formula  case  functional  remark  result
Si substituting for Mo at the coincidence interface of tetragonal MoSi2(110) with Si-terminated 3C-SiC(111)  energetically preferred site, antisite coverage of one per 0.71 nm², surface unit cells matched 4:9, relative rotation 0.1°, -2% and -2.3% strain on SiC  DFT-r2SCAN  an idealized interface, with no sites tried inside the SiC  nearest-neighbor Si-Si separation around the Si antisite 2.44 angstrom; r<sub>min</sub>(Si-Mo), measured from the antisite atom 2.84 angstrom; QTAIM charge of the Si antisite atom -0.26 e; Voronoi volume of the Si antisite 15.4 Å^3
Si substituting for W at the coincidence interface of tetragonal WSi2(110) with Si-terminated 3C-SiC(111)  energetically preferred site, antisite coverage of one per 0.71 nm², surface unit cells matched 4:9, relative rotation 0.2°, -1.7% and -2.5% strain on SiC  DFT-r2SCAN  an idealized interface, with no sites tried inside the SiC  nearest-neighbor Si-Si separation around the Si antisite 2.44 angstrom; r<sub>min</sub>(Si-W), measured from the antisite atom 2.82 angstrom; QTAIM charge of the Si antisite atom -0.22 e; Voronoi volume of the Si antisite 15.3 Å^3
Si substituting for Mo at the (112)[1-10] symmetric tilt grain boundary in C11b MoSi2  most stable site, one antisite atom per 0.82 nm²  DFT-r2SCAN  -  nearest-neighbor Si-Si separation around the Si antisite 2.42 angstrom; r<sub>min</sub>(Si-Mo), measured from the antisite atom 2.42 angstrom; QTAIM charge of the Si antisite atom 0.04 e; Voronoi volume of the Si antisite 15.5 Å^3